First-principles data

| Compound | Method | Remark | Result |
|---|---|---|---|
| amorphous Zr90Al10 oxide | r2SCAN+rVV10 | a learned potential made the glass; this method failed its lab check; its conductivities tend to be low | Allen–Feldman κ at 100 K 0.490 W m-1 K-1; Allen–Feldman κ at 150 K 0.704 W m-1 K-1; Allen–Feldman κ at 200 K 0.857 W m-1 K-1; Allen–Feldman κ at 250 K 0.965 W m-1 K-1; Allen–Feldman κ at 400 K 1.13 W m-1 K-1; Allen–Feldman κ at 500 K 1.18 W m-1 K-1 |
| melt-quenched amorphous N₃₈Si₃₂H₃₀ (2.261 g/cc) | r2SCAN+rVV10 | a learned potential made the glass; this method failed its lab check; its conductivities tend to be low | Allen–Feldman κ at 600 K 1.03 W m-1 K-1 |
| amorphous Ti60Si20La14Hf6 oxide | r2SCAN+rVV10 | a learned potential made the glass; this method failed its lab check; its conductivities tend to be low | Allen–Feldman κ at 100 K 0.432 W m-1 K-1; Allen–Feldman κ at 150 K 0.619 W m-1 K-1; Allen–Feldman κ at 200 K 0.756 W m-1 K-1; Allen–Feldman κ at 250 K 0.857 W m-1 K-1; Allen–Feldman κ at 400 K 1.02 W m-1 K-1; Allen–Feldman κ at 500 K 1.08 W m-1 K-1 |
| amorphous Si47B29Al16Ge8 oxide | r2SCAN+rVV10 | a learned potential made the glass; this method failed its lab check; its conductivities tend to be low | Allen–Feldman κ at 600 K 0.887 W m-1 K-1 |
| amorphous La47Hf30Al23 oxide | r2SCAN+rVV10 | a learned potential made the glass; this method failed its lab check; its conductivities tend to be low | Allen–Feldman κ at 100 K 0.386 W m-1 K-1; Allen–Feldman κ at 150 K 0.523 W m-1 K-1; Allen–Feldman κ at 200 K 0.622 W m-1 K-1; Allen–Feldman κ at 250 K 0.692 W m-1 K-1; Allen–Feldman κ at 400 K 0.800 W m-1 K-1; Allen–Feldman κ at 500 K 0.833 W m-1 K-1 |
| melt-quenched amorphous (Ta₂O₅)₀.₃₅₁(GeO₂)₀.₃₅₁(TiO₂)₀.₂₉₇ | r2SCAN+rVV10 | a learned potential made the glass; this method failed its lab check; its conductivities tend to be low | Allen–Feldman κ at 600 K 0.829 W m-1 K-1 |
| melt-quenched amorphous ZnO–SnO₂ (78 mol% ZnO, 22 mol% SnO₂) | r2SCAN+rVV10 | a learned potential made the glass; this method failed its lab check; its conductivities tend to be low | Allen–Feldman κ at 100 K 0.481 W m-1 K-1; Allen–Feldman κ at 150 K 0.622 W m-1 K-1; Allen–Feldman κ at 200 K 0.716 W m-1 K-1; Allen–Feldman κ at 250 K 0.780 W m-1 K-1; Allen–Feldman κ at 400 K 0.875 W m-1 K-1; Allen–Feldman κ at 500 K 0.903 W m-1 K-1 |
| amorphous In59Al32Zn9 oxide | r2SCAN+rVV10 | a learned potential made the glass; this method failed its lab check; its conductivities tend to be low | Allen–Feldman κ at 600 K 0.886 W m-1 K-1 |
| melt-quenched amorphous As₁₇Sb₁₃Se₇₀ (at.%) | r2SCAN+rVV10 | a learned potential made the glass; this method failed its lab check; its conductivities tend to be low | Allen–Feldman κ at 600 K 0.149 W m-1 K-1 |
| melt-quenched amorphous SnO₂–In₂O₃ (76.5 mol% SnO₂, 23.5 mol% In₂O₃) | r2SCAN+rVV10 | a learned potential made the glass; this method failed its lab check; its conductivities tend to be low | Allen–Feldman κ at 600 K 0.930 W m-1 K-1 |
| melt-quenched amorphous 58.1CaO·27.1Al₂O₃·7.9SiO₂·6.9MgO | r2SCAN+rVV10 | a learned potential made the glass; this method failed its lab check; its conductivities tend to be low | Allen–Feldman κ at 600 K 1.18 W m-1 K-1 |
| melt-quenched amorphous Si₀.₉₄Zr₀.₀₆O₁.₂₆₃N₀.₄₉₁ | r2SCAN+rVV10 | a learned potential made the glass; this method failed its lab check; its conductivities tend to be low | Allen–Feldman κ at 100 K 0.421 W m-1 K-1; Allen–Feldman κ at 150 K 0.614 W m-1 K-1; Allen–Feldman κ at 200 K 0.755 W m-1 K-1; Allen–Feldman κ at 250 K 0.860 W m-1 K-1; Allen–Feldman κ at 400 K 1.05 W m-1 K-1; Allen–Feldman κ at 500 K 1.12 W m-1 K-1 |
| amorphous Al61B39 oxide | r2SCAN+rVV10 | a learned potential made the glass; this method failed its lab check; its conductivities tend to be low | Allen–Feldman κ at 600 K 1.27 W m-1 K-1 |
| amorphous Sb56Te44 | r2SCAN+rVV10 | a learned potential made the glass; this method failed its lab check; its conductivities tend to be low | Allen–Feldman κ at 100 K 0.150 W m-1 K-1; Allen–Feldman κ at 150 K 0.156 W m-1 K-1; Allen–Feldman κ at 200 K 0.159 W m-1 K-1; Allen–Feldman κ at 250 K 0.160 W m-1 K-1; Allen–Feldman κ at 400 K 0.161 W m-1 K-1; Allen–Feldman κ at 500 K 0.161 W m-1 K-1 |
| melt-quenched amorphous (HfO₂)₀.₇₈₅(Al₂O₃)₀.₁₀₅(ZrO₂)₀.₁₁ | r2SCAN+rVV10 | a learned potential made the glass; this method failed its lab check; its conductivities tend to be low | Allen–Feldman κ at 600 K 1.01 W m-1 K-1 |
| melt-quenched amorphous Ge₁₃Se₅₇S₃₀ (at.%) | r2SCAN+rVV10 | a learned potential made the glass; this method failed its lab check; its conductivities tend to be low | Allen–Feldman κ at 100 K 0.115 W m-1 K-1; Allen–Feldman κ at 150 K 0.121 W m-1 K-1; Allen–Feldman κ at 200 K 0.124 W m-1 K-1; Allen–Feldman κ at 250 K 0.125 W m-1 K-1; Allen–Feldman κ at 400 K 0.127 W m-1 K-1; Allen–Feldman κ at 500 K 0.127 W m-1 K-1 |
| melt-quenched amorphous (HfO₂)₀.₈₅₁(Al₂O₃)₀.₁₀₃(La₂O₃)₀.₀₄₆ | r2SCAN+rVV10 | a learned potential made the glass; this method failed its lab check; its conductivities tend to be low | Allen–Feldman κ at 100 K 0.392 W m-1 K-1; Allen–Feldman κ at 150 K 0.547 W m-1 K-1; Allen–Feldman κ at 200 K 0.667 W m-1 K-1; Allen–Feldman κ at 250 K 0.756 W m-1 K-1; Allen–Feldman κ at 400 K 0.902 W m-1 K-1; Allen–Feldman κ at 500 K 0.948 W m-1 K-1 |
| melt-quenched amorphous (HfO₂)₀.₉₁₉(La₂O₃)₀.₀₈₁ | r2SCAN+rVV10 | a learned potential made the glass; this method failed its lab check; its conductivities tend to be low | Allen–Feldman κ at 100 K 0.419 W m-1 K-1; Allen–Feldman κ at 150 K 0.571 W m-1 K-1; Allen–Feldman κ at 200 K 0.685 W m-1 K-1; Allen–Feldman κ at 250 K 0.768 W m-1 K-1; Allen–Feldman κ at 400 K 0.900 W m-1 K-1; Allen–Feldman κ at 500 K 0.940 W m-1 K-1 |
| melt-quenched amorphous (HfO₂)₀.₆(ZrO₂)₀.₃₃(SrO)₀.₀₇ | r2SCAN+rVV10 | a learned potential made the glass; this method failed its lab check; its conductivities tend to be low | Allen–Feldman κ at 600 K 0.991 W m-1 K-1 |
| melt-quenched amorphous (HfO₂)₀.₅₆₅(BaO)₀.₃₄₈(Al₂O₃)₀.₀₈₇ | r2SCAN+rVV10 | a learned potential made the glass; this method failed its lab check; its conductivities tend to be low | Allen–Feldman κ at 100 K 0.314 W m-1 K-1; Allen–Feldman κ at 150 K 0.410 W m-1 K-1; Allen–Feldman κ at 200 K 0.482 W m-1 K-1; Allen–Feldman κ at 250 K 0.534 W m-1 K-1; Allen–Feldman κ at 400 K 0.618 W m-1 K-1; Allen–Feldman κ at 500 K 0.644 W m-1 K-1 |
| amorphous Sn71Hf29 oxide | r2SCAN+rVV10 | a learned potential made the glass; this method failed its lab check; its conductivities tend to be low | Allen–Feldman κ at 100 K 0.417 W m-1 K-1; Allen–Feldman κ at 150 K 0.566 W m-1 K-1; Allen–Feldman κ at 200 K 0.675 W m-1 K-1; Allen–Feldman κ at 250 K 0.754 W m-1 K-1; Allen–Feldman κ at 400 K 0.881 W m-1 K-1; Allen–Feldman κ at 500 K 0.920 W m-1 K-1 |
| melt-quenched amorphous (SiO₂)₀.₈₆(MgO)₀.₁₄ | r2SCAN+rVV10 | a learned potential made the glass; this method failed its lab check; its conductivities tend to be low | Allen–Feldman κ at 100 K 0.464 W m-1 K-1; Allen–Feldman κ at 150 K 0.647 W m-1 K-1; Allen–Feldman κ at 200 K 0.774 W m-1 K-1; Allen–Feldman κ at 250 K 0.865 W m-1 K-1; Allen–Feldman κ at 400 K 1.03 W m-1 K-1; Allen–Feldman κ at 500 K 1.08 W m-1 K-1 |
| melt-quenched amorphous (In₂O₃)₀.₉₀₅(SiO₂)₀.₀₉₅ | r2SCAN+rVV10 | a learned potential made the glass; this method failed its lab check; its conductivities tend to be low | Allen–Feldman κ at 100 K 0.431 W m-1 K-1; Allen–Feldman κ at 150 K 0.562 W m-1 K-1; Allen–Feldman κ at 200 K 0.652 W m-1 K-1; Allen–Feldman κ at 250 K 0.713 W m-1 K-1; Allen–Feldman κ at 400 K 0.804 W m-1 K-1; Allen–Feldman κ at 500 K 0.831 W m-1 K-1 |
| melt-quenched amorphous (SiO₂)₀.₅₅₉(GeO₂)₀.₃₆₆(Al₂O₃)₀.₀₇₅ | r2SCAN+rVV10 | a learned potential made the glass; this method failed its lab check; its conductivities tend to be low | Allen–Feldman κ at 100 K 0.413 W m-1 K-1; Allen–Feldman κ at 150 K 0.547 W m-1 K-1; Allen–Feldman κ at 200 K 0.632 W m-1 K-1; Allen–Feldman κ at 250 K 0.692 W m-1 K-1; Allen–Feldman κ at 400 K 0.796 W m-1 K-1; Allen–Feldman κ at 500 K 0.834 W m-1 K-1 |